Calculated properties

compound	case	functional	remark	result
thermal ALD of ZrSi2 on Si-terminated ZrSi2(021) (axes c < a < b) from ZrCpCl3, then SiH3Cl	doses: 10 Pa for 2 s then 100 Pa for 10 s, with 5 s purges	a mean-field microkinetic model on optB88-vdW//rev-vdW-DF2 (worse than guessing on published processes)	this model missed its lab check; the model has no sink for the precursor's carbon, so any that stays limits growth; saturation is unsure, as dense layers rebuild the surface; no growth of ZrSi2, with solid SiC favoured; that may be false, as this functional puts deposition too far uphill	net growth per cycle (GPC) of Si at 400 °C 0.00 atoms/nm²; net growth per cycle (GPC) of Zr at 400 °C 0.00 atoms/nm²
plasma-free ALD of TiSi$_2$ on Si/Ti-terminated C54-phase TiSi$_2$(131), with axes a < b < c, using Ti(CH$_3$CH(CH$_3$)O)4 followed by Si$_2$H$_6$	doses: 10 Pa for 2 s then 100 Pa for 10 s, with 5 s purges	a mean-field microkinetic model on r2SCAN+rVV10//rev-vdW-DF2 (worse than guessing on published processes)	this model missed its lab check; growth from the precursor alone may be false; the model has no sink for the precursor's carbon, so any that stays limits growth; saturation is unsure, as dense layers rebuild the surface; no growth of TiSi2, with solid SiC favoured; that may be false, as this functional puts deposition too far uphill	net growth per cycle (GPC) of Si at 100 °C 0.00 atoms/nm²; net growth per cycle (GPC) of Ti at 100 °C 0.00 atoms/nm²; net growth per cycle (GPC) of Si at 200 °C 0.00 atoms/nm²; net growth per cycle (GPC) of Ti at 200 °C 0.00 atoms/nm²; net growth per cycle (GPC) of Si at 400 °C 0.00 atoms/nm²; net growth per cycle (GPC) of Ti at 400 °C 0.00 atoms/nm²